DFT results

We ran PBEsol on half-Heusler HoPtSb and found that its formation enthalpy is -1.17 eV atom⁻¹.